First-principles data

| Compound | Space group | System | Functional | Remark | Result |
|---|---|---|---|---|---|
| MgAuIn | #216 | Cd_In, 1 of 16 replaced | DFT (r2SCAN) | - | a-axis lattice constant 6.454 Å; mean distance between the dopant and its 4 nearest neighbours 2.818 Å; relative change in volume per atom -0.022 % |
| ZrNbN2 | #186 | - | hybrid DFT (HSE06) | - | heat of formation -1.37 eV per atom |
| TiMoGe4 | - | (110) film, about 8 Å thick (on the ordered crystal's own axes) | DFT-LDA | - | computed VBM–CBM gap 0.00 eV |
| CsCl-type ruthenium monosilicide | #221 | Re_Si, 1 of 16 replaced | MACE-MPA-0 (machine-learned potential) | - | substitution energy E_sub 2.95 eV |
| W2Mo2Co | #1 | - | DFT (r2SCAN) | - | computed VBM–CBM gap 0.00 eV |
| AgAu2Ge | Cmcm | - | DFT (PBEsol) | - | average nearest-neighbor distance around Au (CN = 12) 2.898 Å |
| G-phase Ti6Ni7Al16 | - | Cd_Al (12-fold site), 1 of 16 replaced | DFT (r2SCAN) | - | electronic density of states near the Fermi level (within about 0.4 eV) 0.400 states/eV per atom |
| LaAu2Ge2 | #129 | neutral O_i, 40-site supercell | DFT (PBEsol) | - | electronic density of states near the Fermi level (within about 0.4 eV) 0.343 states/eV per atom |
| Bi5SbS3Te6 | - | neutral Bi_S (site 2 of 3) in a sheet, 30-site supercell | DFT (PBEsol) | doubtful | E_vac − EF 5.12 eV |
| Sr2Au3Ag | #8 | neutral v_Au (site 3 of 3), 24-atom simulation cell, with respect to the elemental phases | hybrid DFT (HSE06) | doubtful: it includes the strain energy of another functional's geometry | formation enthalpy 1.19 eV |
| Mg2VO4 | #227 | Ag_Mg, 1 of 8 replaced | hybrid DFT (HSE06) | - | total magnetization of the cell 3 μB; maximum local spin moment 0.938 μB |
| RbKNaCuF6 | F-43m | - | r²SCAN+SOC | doubtful: it includes the strain energy of another functional's geometry | excess enthalpy over a mechanical mixture of Fm-3m K2NaCuF6 and Fm-3m Rb2NaCuF6 2.023 meV/atom |
| KRbLi2Te2 | #99 | - | hybrid DFT (HSE06) | - | me* 0.25 m0 |
| Mo4S7Te | #8 | neutral Te_i, 24-atom simulation cell, with respect to the elemental phases | HSE06+D3(BJ) | doubtful: it includes the strain energy of another functional's geometry | formation enthalpy 2.10 eV |
| Ba5Mg | #123 | (110) surface plane, film 9.2 angstroms in thickness | DFT (r2SCAN) | - | E_vac − EF 2.35 eV |
| SrMg2Rh | #160 | - | DFT (PBEsol) | - | elastic stiffness coefficient c13 22.60 GPa; elastic stiffness coefficient c33 49.42 GPa; elastic stiffness coefficient c44 16.34 GPa; VRH Poisson's ratio 0.315; longitudinal wave speed cL in a polycrystal 3.966 km/s; polycrystalline shear wave velocity 2.060 km/s |